Calculated properties

Compound, Space group, Method, Result
TlZnAsSe3, P21/m, r²SCAN+rVV10, 6s-projected electron count per Tl site in the occupied bands 1.9; occupied Tl 6s band centre relative to the VBM -4.49 eV; 6p-projected electron count per Tl site in the occupied bands 1.0; 3d-projected electron count per Zn site in the occupied bands 10; occupied Zn 3d band centre relative to the VBM -6.59 eV; 4s-projected electron count per As site in the occupied bands 1.9
Sr3NbAs3O, Pnma, r²SCAN+rVV10, 2p-projected electron count per O site in the occupied bands 5.0; occupied O 2p band centre relative to the VBM -4.65 eV